DFT results

Q: What does PBEsol give for hydrogen at a Σ = 19 (331)[1-10] symmetrical tilt boundary in an fcc copper bicrystal (1 solute atom per 1.11 nm²) (remark: only its sign in r2SCAN was checked against measurements)?
A: The Rice-Wang change in the work of separation per solute atom (negative if embrittling) (solute at its most stable site on either fracture surface) is -0.51 eV.

Task: estimate the r2SCAN result for interstitial C at the coincidence interface of Al-terminated θ-CuAl2(001) with TiN(001) (area per solute 0.72 nm², supercell with 1:4 surface cells, rotation angle 0°, in-plane strains in TiN of 0.3% and 0.3%) (remark: this method missed its lab check; an idealized interface, with no sites tried inside the TiN).
Answer: Rice-Wang change in the work of separation per solute atom (negative if embrittling) (solute on the TiN fracture surface) 1.12 eV and change in the work of separation per area (solute on the TiN fracture surface) 0.25 J/m²